Calculated properties

crystal; space group; system; functional; remark; density of states within about 0.4 eV of the Fermi energy [states/eV per atom]
BiCuCaBaO5; P4mm; -; PBEsol; doubtful; 0.240
Hf3S2SeTe3; Cm; -; rVV10; -; 0.205
Hf2GaC; R-3m; neutral Hf vacancy, 28-atom cell; r2SCAN; -; 0.382
Bi2Ti6N; P-3m1; neutral Bi interstitial, 27 atoms/cell; HSE12; -; 0.481
InZn2Mg5; Fmmm; -; TM; -; 0.393
AlCu5Pt4; P-1; -; PBEsol; -; 0.403
SnGa3Zn4La2; P-4m2; neutral Zn vacancy defect (site 3 of 3), 30 atoms/cell; r2SCAN+SOC; -; 0.302
Ni2HfSi2; I4/mmm; Bi dopant on a Hf site, on 1 of 5 sublattice sites; HISS; -; 0.281
Sn3AlCa4; C2/c; Zr dopant on a Ca site, on 1 of 16 sublattice sites; HSE12; -; 0.229
Pd5Ag2Te; I4mm; neutral Ag vacancy, 32-atom cell; HISS; -; 0.275
In8ZnMg2; P4/mmm; neutral antisite Zn on the Mg sublattice, 33 atoms/cell; r2SCAN; -; 0.411
Ca2NbNi3As4; C222; La substituting for Ca, 1 in 6; OFR2; -; 0.503